First-principles data

DFT (r2SCAN) gives orthorhombic Sr4SnTe5 [No. 44] a density of 4.97 g/cm^3, a signed distance to the hull of all other phases (positive above) of 15 meV per atom and an atomisation energy per atom of 3.85 eV per atom.
r²SCAN+rVV10 predicts that hexagonal Li2IrPt [No. 187] has an E_form of -0.39 eV per atom.
r²SCAN+U+V predicts that tetragonal KMn2AsSe [No. 107] (element: Mn) has a mean Hubbard parameter U from r2SCAN linear-response calculations of 4.91 eV and a r2SCAN linear-response inter-site V averaged over the ligands of 0.08 eV.
phonons alone in PBEsol, at 300 K predicts that trigonal Y2MgSbPo2 [No. 164] has an electron MFP at 300 K of 9.8 nm.
DFT (r2SCAN) gives orthorhombic AcPd [No. 63] an E_form of -0.83 eV per atom.
RPBE against the same structure predicts that cubic Mg3In [No. 225] (compare: structure) has a ΔE (RPBE) relative to the lower-lying structure in the trial report of 45 meV per atom.
DFT (PBE) gives tetragonal HfVRu2 [No. 123] a net spin moment of 0.14 μB per atom.
DFT (r2SCAN) gives hexagonal lithium peroxide a maximum eigenvalue of the hole effective-mass tensor of 4.35 m₀, an energy separation between the highest and second-highest valence bands at the VBM k-point of 0.18 eV, a minimum CB to CB+1 separation ΔE_min around the CBM of 2.23 eV, a smallest separation ΔE_min to the next band for near-edge hole states of 0.00 eV, a splitting between the spin-up and spin-down conduction band minima of 0.00 eV and an abs(E_v↑ − E_v↓) of 0.00 eV.